With HSE06, we obtain for La$_{5}$PdCu$_{2}$ in Fmmm a DOS within ~0.4 eV of E$_{F}$ of 0.983 states/eV per atom.

Calculations on Ba$_{2}$Pd$_{2}$SeS$_{3}$ in Pm with r2SCAN yield an average electron effective mass of 0.55 m0.

With PBEsol, we obtain for the neutral point defect Hf$_{V}$ in HfTa$_{2}$VC$_{3}$ in R3m (28-atom cell, chemical potentials of the pure elements) an E$_{form}$ of -0.55 eV.

With PET-MAD-S 1.6 (machine-learned potential), we obtain for Sr$_{2}$Ca$_{6}$Ir in Fm$\bar{3}$m a speed of sound (longitudinal, polycrystalline) of 3.604 km s⁻¹, a speed of sound (shear waves, polycrystal) of 2.030 km s⁻¹ and a Θ$_{D}$ (elastic) of 194.1 K.

With HSE06, we obtain for the (10$\bar{1}$0) face of GdNiAl in P$\bar{6}$2m (5.9 Å thin film) a computed E$_{gap}$ of 0.00 eV.

Calculations on Ni2AgSn4 in R-3m with PET-OMat-S (machine-learned potential) yield a shear modulus (VRH average) of 31.77 GPa, an aggregate Young's modulus Y (VRH) of 83.39 GPa, a C11 of 114.7 GPa, a C12 of 55.79 GPa, a C13 of 49.45 GPa and a C33 of 128.1 GPa.

With LDA, we obtain for the (110) surface of UNi2In in Fm-3m (6.8 Å film) a DOS within ~0.2 eV of E$_{F}$ of 1.967 states/eV per atom, a spin polarisation in the vicinity of the Fermi level of 58.64 % and a largest local spin magnetic moment μ$_{spin}$ of 1.844 Bohr magnetons.

Calculations on the point defect K$_{Ba}$ in Ba$_{2}$NiO$_{4}$ in I4/mmm (K doping level: 25%) with LDA yield a DOS within ~0.4 eV of E$_{F}$ of 0.935 states/eV per atom, a spin polarisation in the vicinity of the Fermi level of -45.93 %, a net spin magnetic moment per cell of 2.684 Bohr magnetons and a largest local spin magnetic moment μ$_{spin}$ of 0.543 Bohr magnetons.

With PBEsol, we obtain for the (001) face of α-TeVO$_{4}$ (18.1 Å thin film) a largest local spin magnetic moment μ$_{spin}$ of 0.995 Bohr magnetons.

Calculations on Ga3As2Sb in P-4m2 with r2SCAN yield a unit-cell parameter a of 4.123 Å and a c lattice constant of 17.45 Å.

With HSE06, we obtain for the point defect As$_{Nb}$ in fergusonite lanthanum orthoniobate in C2/c (1 out of 4) (remark: doubtful: the cell's symmetry or starting geometry may have kept it from a lower structure) a unit-cell parameter a of 7.568 Å, a cell parameter along the b axis of 11.69 Å, a c lattice constant of 5.351 Å and a relative change in volume per atom of 0.096 %.

With HSE06, we obtain for MgGa$_{2}$Se$_{3}$Te in C2 a computed E$_{gap}$ of 2.32 eV.